- AlH(CH3)I* on Al/Cu-terminated θ-CuAl2(101): detailed balance with unit sticking on rev-vdW-DF2 (remark: this method missed its lab check on binding energies) log10 of the desorption rate constant in s⁻¹ (200 °C) 0.7, log10 of the desorption rate constant in s⁻¹ (300 °C) 3.6, log10 of the desorption rate constant in s⁻¹ (400 °C) 5.6
- W Σ3 (112)[1-10] symmetric tilt grain boundary (bcc), loaded normal to the GB at 0 K, lateral dimensions fixed, 20-site bicrystal, minimum width 2.7 Å, GB spacing 13 Å, 450 eV cutoff, strain relative to the clean bicrystal length, tension positive: r2SCAN meta-GGA normal stress (at 0% strain) 0.2 GPa, normal stress (at 3% strain) 13.7 GPa, normal stress (at 6% strain) 24.2 GPa, normal stress (at 9% strain) 32.4 GPa, normal stress (at 12% strain) 37.9 GPa, normal stress (at 15% strain) 42.3 GPa
- β-Si3N4(0001) terminated with 6.0 NH2 and 6.0 NH groups per nm², reaction N-Zr(C5H5)(NH2)(NMe2)* + NH3 → N-Zr(C5H5)(NH2)2* + HNMe2 (co-reactant's ligand exchange; following N-H* + ZrCp(NMe2)3 → N-Zr(C5H5)(NMe2)2* + HNMe2 and then N-Zr(C5H5)(NMe2)2* + NH3 → N-Zr(C5H5)(NH2)(NMe2)* + HNMe2; the grafted Zr is bonded to one NH of the surface), lateral cell size 1.50 nm²: transition-state theory on HSE06-D3(BJ)//r2SCAN+rVV10 (remark: r2SCAN+rVV10 missed its lab check on barriers) log10 of the rate constant of crossing the barrier in s⁻¹ (from the adsorbed state, 300 °C) 4.3, log10 of the rate constant of crossing the barrier in s⁻¹ (from the adsorbed state, 400 °C) 5.5
- alpha-aluminum(III) oxide, silicon-carbon pair (Si(Al)–C(Al)), charge -1, spin 1/2, about C1 symmetry, nucleus: O with 1 Si at 1.63 Å and 2 Al at 1.84 to 1.85 Å, 2.48 Å from the atom with the most spin: DD-PBE0 on HSE06 geometries isotropic ¹⁷O hyperfine coupling a -8.53 MHz, axial ¹⁷O hyperfine coupling b (A∥ = a + 2b) -3.64 MHz, quadrupole coupling eQVzz/h of ¹⁷O 4.68 MHz, net spin on the atom (in its Voronoi cell) 0.019 electrons
- 4H-SiC in P63mc, Be on Si's site next to Mg on Si's site, 4H polytype, charge -2, on the Si site with 4 C at 1.88 to 1.89 Å, atom: Be with 4 C at 1.77 to 2.11 Å, part of the defect: r2SCAN ΔSCF (remark: such values missed their lab check, which had only other elements; the ground state's spin is unsure) core-level Be 1s binding-energy shift (relative to Be on Si's site at charge -2) 0.22 eV
- α-cristobalite SiO2(101) with 4.9 single silanols per nm², band of the bend of OH bonded to Si (mixed with the motion of the slab's own bonds; Si-O stretch of OH bonded to Si; the lower in wavenumber of 2 such; 2 modes per cell) at the reacting site before the step O-HfCl3* + O → O-HfOCl2* + Cl (earlier: HfCl4 binds at O-H and loses Cl as HCl), 1.6 nm² cell: rev-vdW-DF2 (remark: not checked against measurements; less sure, as it couples to atoms that were held) infrared intensity (per cell, field normal to the surface) 61 km/mol
- bare GaAs(110) surface, recoil ejection of As from the surface, 50° off-normal (outward) kick at a random open azimuth on the outermost As atom, 3-fold As-Ga bonded to the surface, 1.35 nm² surface cell at 0 K: PBEsol on r2SCAN geometries (remark: not checked against measurements) frozen-atom removal energy (to take neutral As far away with every atom frozen) 5.91 eV
- Rh(CH2CHCH2)(CO)2* ⟶ Rh(CH2CHCH2)(CO)* + CO* on Al/Rh-terminated RhAl(110) with a C2H5 areal density of 4.0 per nm², lateral cell area: 1.01 nm²: rev-vdW-DF2 (remark: this method missed its lab check on clean surfaces' barriers) energy of the transition state relative to the gas-phase reactant -2.15 eV, energy of the transition state less that on the clean surface, both relative to the gas 0.53 eV
- gas-phase dissociation Ti(NMe2)3(O2CH) → Ti(NMe2)3 + O2CH: PBE0-D3(BJ)//ωB97X-D3(BJ) (remark: not checked against measurements) bond dissociation energy at 0 K 4.79 eV
- slab model of the orthorhombic Pca21 HfO2 (010) surface (free-standing, 6 cation layers), P ∥ c, bare 2×1 slab cell, 2 Y-for-Hf substitution(s) and 1 O vacancy per 53 Å², dopants mid-film: LDA on r2SCAN+rVV10 geometries (remark: not checked against measurements; includes the doped film's leaving its phase; its sign can depend on which middle layer the dopants took) change on doping in the vacuum-level step (face with the higher vacuum level before doping minus face with the lower vacuum level before doping) -0.34 eV
- amorphous In2O3, O atom (bonded to 4 In; 3.76 Å from the defect) at interstitial H (charge +1; as a hydroxyl; nearest metals In at 2.6 Å, In at 2.6 Å, In at 2.6 Å, In at 2.7 Å and In at 2.8 Å): r2SCAN meta-GGA (remark: such values missed their lab check; a learned potential made the glass) quadrupole coupling C_Q of ¹⁷O 5.22 MHz, field-gradient asymmetry η 0.49
- H3PO4-induced Hf–O bond scission in Hf(OH)3-OSi(OH)3 (a cluster representing hafnium silicate) in water, 3 additional explicit waters, etchant concentration 1 mol/L, via initial coordination of the entering group to the metal: r2SCAN-D4/SMD//B3LYP-D4 (remark: this method missed its lab check; the change with temperature is unreliable; the metal has fewer neighbors than in many solids, so may react far more easily than its film; the metal may hold too few waters; ωB97M-V's barriers on metals are below measured ones; forms with a further bridge, which can be much lower, were left out) log10 of the Eyring rate per bond in s⁻¹ (80 °C, 1 mol/L of etchant) 5.1
- gas-phase dissociative ionization e⁻ + BH(NMe2) → BH + NMe2⁺ (rearranged) + 2 e⁻: CCSD(T)//ωB97X-D3(BJ) (remark: not checked against measurements) thermochemical threshold energy at 0 K 10.28 eV
- IrCl* on Al/Ir-terminated IrAl(110) precovered with 4.9 I*/nm², lateral cell area: 1.02 nm²: r2SCAN+rVV10//rev-vdW-DF2 (remark: the same calculation in rev-vdW-DF2 missed its lab check on clean surfaces) formation energy (against Ir(s), HCl(g) and H2(g)) -0.03 eV, change in adsorption energy from the clean surface (positive if weaker) -0.14 eV
- Co(CH2CHCH2)(CO)3* fragmentation step giving Co(CH2CHCH2)(CO)2* + CO* on a CoSi2(110) slab with an Co/Si mixed termination: harmonic transition-state theory on rev-vdW-DF2 (remark: this method missed its lab check on barriers; an adsorbed state has a lower form, perhaps behind a barrier; DFT didn't follow the whole path) log10 of the forward rate constant in s⁻¹ (200 °C) 10.4, log10 of the forward rate constant in s⁻¹ (300 °C) 10.6, log10 of the forward rate constant in s⁻¹ (400 °C) 10.8
- (001) facet of CuCl2, reaction Cu(CNCH3)2* + 2 Cl* → Cu vacancy + CuCl2(CNCH3)2(g) at a top Cu atom (originally bonded to 4 Cl), A = 1.67 nm² per surface cell: r2SCAN+rVV10 (remark: not checked against measurements; a lower magnetic state may exist; a state may be metastable; another spin state is close in energy) desorption energy of the etch product 2.39 eV
- F-substituted GaN(0001) (1.9 N per nm² → 3 F each, F/Ga_top = 3/4), reaction N(surface) + 3/2 F2(g) → 3 F(surface) + 1/2 N2(g), A = 1.05 nm² per surface cell: HSE06//r2SCAN+rVV10 (remark: not checked against measurements; the polar slab has an unscreened field) mean reaction energy (from zero up to this coverage) -9.73 eV
- tetragonal (P42/nmc) ZrO2 with Ba on 6.25% of the cation sites and Ta on 12.5% of the cation sites, stress-free, one quasi-random Zr26Ta4Ba2O64 cell: HSE06 on r2SCAN+rVV10 geometries (remark: not checked against measurements; the tetragonal cell is distorted, and is tetragonal only on average) highest filled level relative to the polar Pca21 phase's (aligned at the anions) -0.32 eV, lowest empty level relative to the polar Pca21 phase's (aligned at the anions) 0.08 eV
- (2×1)-reconstructed bare diamond(100) surface with unbuckled dimers, C atom (bonded to H and 2 C, and to C of the surface) of intact adsorbed acetylacetone (enol), surface coverage 0.99 nm⁻²: r2SCAN+rVV10 (remark: at best metastable, as a reacted form is lower) bond length C-H 1.09 Å, bond length C-C 1.57 Å, bond length C-C (to the surface) 1.59 Å, height above the adsorbate-free surface's top heavy atom 1.6 Å
- amorphous In-Ga mixed oxide with a molar In-to-Ga ratio of 1:5, O atom (bonded to 3 Ga at 1.85 to 1.94 Å) (the lower in coupling of 2 such), melt-quench model no. 5, without defects: LAK on r2SCAN geometries (remark: such values missed their lab check; a learned potential made the glass) quadrupole coupling C_Q of ¹⁷O 4.53 MHz
- SiHCl3* → SiCl3* + H* on Si-terminated C54-TiSi2(111) with 13.2 F/nm² preadsorbed, lateral cell area: 1.36 nm²: rev-vdW-DF2 (remark: this method missed its lab check on clean surfaces' barriers; the barrier may be too high, as the path starts above the reactants' lowest state; the surface itself rearranges; counts from the reactant's rearranged layer; the top may be too high, as its layer is in a higher form than the reactant's; the search may have missed a lower arrangement of the layer; may include a further rebuilding of the surface; the layer is metastable) energy of the transition state relative to the gas-phase reactant 1.82 eV
- dissociation of adsorbed CH2CCH2O into adsorbed CH2CCH2 and O on Co(0001): harmonic transition-state theory on RPBE//rev-vdW-DF2 (remark: the program warned about an electronic state) log10 of the backward rate constant in s⁻¹ (300 °C, per site at unit coverages) 3.3
- gaseous Cr(CO)5(SMe2), name: pentacarbonyl(dimethyl sulfide)chromium: ωB97X-D3(BJ) largest C-Cr-S angle 179 degrees
- hafnon (hafnium(IV) silicate), cobalt substitutional on hafnium (Co(Hf)), charge +1, spin 3, about C1 symmetry, nucleus: O with 1 Si at 1.67 Å and 1 Hf at 2.15 Å, 2.86 Å from the atom with the most spin: r2SCAN on HSE06 geometries (remark: a lower, rearranged state exists; the ground state is unsure) quadrupole coupling eQVzz/h of ¹⁷O -9.50 MHz, net spin on the atom (in its Voronoi cell) 0.614 electrons